{"formula": "Cs₂CuO₂", "sg": "I4/mmm, no. 139", "xc": "DFT-PBEsol", "magnetic moment per atom [Bohr magnetons per atom]": 0.20}
{"formula": "spinel-type Fe₂AlO₄", "xc": "MACE-MPA-0 (machine-learned potential)", "mean atomic volume [Å^3/atom]": 10.7}
{"formula": "AlInGa₂P₃As", "sg": "Imm2, no. 44", "xc": "DFT-PBEsol", "E_f [eV/atom]": -0.35}
{"formula": "R8 elemental silicon", "case": "uniaxial strain ε = +1% along [0001]", "xc": "DFT-PBEsol", "elastic strain energy [meV atom⁻¹]": 0.709, "uniaxial stress (tension positive) [GPa]": 1.235}